Simulation summary

| Formula | Space group | System | Functional | Result |
|---|---|---|---|---|
| RhB(10-10) slab | P6_3/mmc | thickness t = 5.8 Å | PBEsol | average nearest-neighbor distance 2.050 Å; slab thickness d between the centres of the outermost atoms 4.696 Å; shortest interatomic distance 1.932 Å |
| RuCuAl2 | P4/mmm | - | LDA | density of states at the Fermi level 0.308 states/eV per atom; mean Fermi velocity ⟨vF⟩ 6.541 10⁵ m/s |
| TiAl4(100) slab | C2/m | thickness t = 10.8 Å | r2SCAN+rVV10 | N(E) within ~0.2 eV of EF 0.481 states/eV per atom |
| Ni2Cu3Ag | Amm2 | - | EAM (force field) | compression modulus 113 GPa |
| InB2P2As | I-4m2 | - | PBEsol | cell parameter a 3.488 Å; unit-cell parameter c 15.90 Å |
| GaAl2P3(100) slab | I-4m2 | thickness t = 7.7 Å | r2SCAN | IP 5.92 eV |
| SnSi3O8 | P2 | - | PBEsol | εs 13.3 |
| GeSi3C3Sn | Cm | - | r2SCAN | cell parameter a 12.72 Å; lattice parameter b 3.356 Å; unit-cell parameter c 5.923 Å |